Calculated properties

* GaInAsN (No. 156): PBEsol E_form 0.08 eV/atom
* MoZnInF6 (No. 149): r2SCAN+rVV10 E_form -2.37 eV/atom
* La2PtAu (No. 38): revTPSS (remark: doubtful: it includes the strain energy of another functional's geometry) E_form -0.86 eV/atom
* VNiSi (P63/mmc): r²SCAN E_form -0.50 eV/atom
* As2S2Se (R-3m): r2SCAN+D3(BJ) E_form -0.09 eV/atom
* In2BiSbSe4 (No. 10): r²SCAN E_form -0.37 eV/atom
* ordered ZrTaSi0.5Ge0.5 (No. 74): HSE06 E_form -0.78 eV/atom
* BaNi3Zn2 (No. 191): AM05 E_form -0.09 eV/atom
* MgHg2Se3 (No. 36): r²SCAN E_form -0.65 eV/atom
* Na2AsH (No. 107): MS2 E_form -0.37 eV/atom
* WAl5 (No. 155): AM05 E_form -0.15 eV/atom
* TiCu2 (No. 191): r²SCAN E_form -0.10 eV/atom